formula  case  functional  energy of the S = 1 state relative to the S = 0 state [kJ mol⁻¹]
gaseous Y(C9H15O2)3(bipy) (C9H15O2 has SMILES CC(C)C(=O)C=C([O-])C(C)C)  from the crystal with space group P-1, 4 formula units per primitive cell, hypothetical packing copied from the Er analogue  r2SCAN on an unrelaxed geometry taken from a crystal  293
gaseous Ti(iPr-amd)2Cl2  from the crystal with space group P21/c, 8 formula units per primitive cell, hypothetical packing copied from the Zr analogue  r2SCAN on an unrelaxed geometry taken from a crystal  145